We ran DFT (PBEsol) on the band of the symmetric C-H stretch of CH3 bonded to Mo (one mode per cell) at the reacting site after the step O-MoCl4* + AlMe3 → O-MoMeCl3* + AlMe2Cl (earlier: MoCl5 binds at O-H and loses Cl as HCl) on (101) surface of α-cristobalite SiO2 with 4.9 Q³ silanols/nm² (1.6 nm² cell) (remark: such values missed their lab check in r2SCAN+rVV10; the product may have lower forms) and found that its harmonic wavenumber is 2922 cm-1.